Simulation summary

C54 TiSi2(001) / 7.7 O atoms per nm² / bcc Mo(110) junction, written from lowest layer to highest, supercell of 4:11 surface cells, strained by no more than 2%, each crystal's close-packed rows at 13° to those just beneath, a-axis shortest, c-axis longest by r²SCAN (remark: this method missed its lab check; an idealized interface; the parted faces rebuild; a lower structure may exist) -> W_sep (weakest cleavage plane) 1.81 J m⁻²
Σ19 (116)[1-10] symmetric tilt grain boundary in rock-salt MgO by r²SCAN (remark: not checked against measurements) -> work of separation, W_sep 1.17 J m⁻²
fcc Rh(111) junction with an C areal density of 7.1 × 10¹⁸ m⁻² between the two Rh leads, listed from the bottom up, close-packed rows parallel, the two leads twinned by RPBE (remark: the same calculation in r2SCAN missed its lab check; an idealized interface) -> W_sep (weakest cleavage plane) 3.02 J m⁻²
Σ29 (520)[001] symmetric tilt grain boundary in CsCl-type RhAl by GGA-PBEsol (remark: not checked against measurements) -> work of separation, W_sep 3.49 J m⁻²
the Σ57 (871)[-111] symmetric tilt grain boundary in fcc Ir by RPBE (remark: not checked against measurements) -> work of separation, W_sep 3.84 J m⁻²
junction of two Cu3Au-type Al3Sc(111) electrodes separated by a layer of O with an areal density of 3.5 atoms nm⁻², written bottom/top, close-packed rows ∥, the two leads aligned with each other by GGA-PBEsol (remark: the same calculation in r2SCAN missed its lab check; an idealized interface) -> W_sep (weakest cleavage plane) 2.11 J m⁻²
interlayer of chlorine (7.8 atoms/nm²) sandwiched between two (001) surfaces of B20-type CoSi, bottom layer named first, in-plane close-packed directions parallel by GGA-PBEsol (remark: the same calculation in r2SCAN missed its lab check; an idealized interface) -> W_sep (weakest cleavage plane) 0.57 J m⁻²
Σ13 (31-40) twin boundary in WC-type TaN by r²SCAN (remark: not checked against measurements; a lower structure may exist) -> work of separation, W_sep 4.46 J m⁻²
fcc Al Σ25(710)[001] STGB by RPBE (remark: not checked against measurements) -> work of separation, W_sep 1.34 J m⁻²
Σ51 (117)[1-10] symmetric tilt grain boundary in rock-salt HfN by r²SCAN (remark: not checked against measurements; the cut leaves faces that lie above the crystal's plain ones; may depend on the cell's size) -> work of separation, W_sep 2.63 J m⁻²
Σ43 (556)[1-10] symmetric tilt grain boundary in bcc Nb by GGA-PBEsol (remark: not checked against measurements; a lower structure may exist) -> work of separation, W_sep 3.93 J m⁻²
(311) twin boundary in rutile TiO2 by GGA-PBEsol (remark: not checked against measurements; may depend on the cell's size; the cut leaves faces that lie above the crystal's plain ones) -> work of separation, W_sep 1.72 J m⁻²